Computed values

When monoclinic (P21/c) Hf0.5Zr0.5O2 with La on 3.12% and Al on 3.12% of cation sites and compensating vacancies on 1.56% of O sites (stress-free, one quasi-random Hf15Zr15LaAlO63 cell) is calculated with DFT-LDA (remark: not checked against measurements), the direction-averaged optical permittivity is 5.08. We ran DFT (PBEsol) on Mg-doped monoclinic HfO2 (P21/c) with Mg on 6.25% of cation sites and charge-compensating vacancies on 3.12% of O sites (stress-free, one quasi-random Hf30Mg2O62 cell) (remark: not checked against measurements) and found that its direction-averaged optical permittivity is 4.80. When polar Pca2₁ Hf0.5Zr0.5O2 with cation-site fractions of 3.12% Lu and 3.12% Ta (stress-free, one quasi-random Hf15Zr15LuTaO64 cell) is calculated with DFT (PBEsol) (remark: not checked against measurements), the direction-averaged optical permittivity is 5.34. We ran DFT-LDA on tetragonal (P42/nmc) HfO2 with Ba on 3.12% of the cation sites and compensating vacancies on 1.56% of the O sites (clamped to the polar phase's (111) plane at 0% biaxial strain, in its own lowest orientation, one quasi-random Hf31BaO63 cell) (remark: not checked against measurements; the tetragonal cell is distorted, and is tetragonal only on average) and found that its direction-averaged optical permittivity is 5.18.